DFT results

Q: What does hybrid DFT (HSE06) give for Cu2SrGeTe4 (space group I-42m, tetragonal) (remark: doubtful: it includes the strain energy of another functional's geometry)?
A: The formation energy is -0.5 eV per atom.

Q: What does DFT (LDA) give for Ti3S5Se (space group P3m1, trigonal) (remark: doubtful: it includes the strain energy of another functional's geometry)?
A: The formation energy is -1.4 eV per atom.

Q: What does DFT (r2SCAN) give for InB3AsSb3 (space group Pmm2, orthorhombic)?
A: The formation energy is 0.3 eV per atom.

Task: estimate the DFT (LDA) result for the magnesium tin sulfide MgSn5S6 (space group C2/m, monoclinic) (remark: doubtful: it includes the strain energy of another functional's geometry).
Answer: formation energy -0.7 eV per atom

Task: estimate the DFT-PBEsol result for Pt2CoAl3 intermetallic (space group P4/mmm, tetragonal).
Answer: formation energy -0.8 eV per atom

Q: What does AM05 give for AlIrLi2 (space group I4/mmm)?
A: The formation energy is -0.2 eV per atom.

Q: What does DFT (r2SCAN) give for BiYSr2O2Te3 (space group Cm, monoclinic)?
A: The formation energy is -2.0 eV per atom.

Task: estimate the DFT-PBEsol result for Ba2OsBiO6 (space group R-3).
Answer: formation energy -1.9 eV per atom

Task: estimate the hybrid DFT (HSE06) result for Cs2HgSe2 (space group C2/m).
Answer: formation energy -1.0 eV per atom

Task: estimate the RPA@r²SCAN result for NbWSi3C5 (space group P3m1, trigonal).
Answer: formation energy 0.1 eV per atom

Q: What does DFT-PBEsol give for CdMn3Se2Te2 (space group R3m) (remark: not the ground state)?
A: The formation energy is -0.1 eV per atom.

Task: estimate the PET-MAD-S 1.6 (machine-learned potential) result for Mg3Sn3Se2Te4 (space group C2/m).
Answer: formation energy -0.7 eV per atom

Q: What does DFT-PBEsol give for the hafnium gallium oxide Hf4GaO8 (space group F-43m, cubic)?
A: The formation energy is -2.9 eV per atom.

Task: estimate the SG4 result for Hg4BeSe3S2 (space group Imm2, orthorhombic).
Answer: formation energy -0.2 eV per atom

Q: What does r²SCAN+rVV10 give for NiSr2O3F (space group P4/nmm, tetragonal)?
A: The formation energy is -2.7 eV per atom.

Q: What does SevenNet-0 (machine-learned potential) give for Cd7S3Te4 (space group R3m)?
A: The formation energy is -0.5 eV per atom.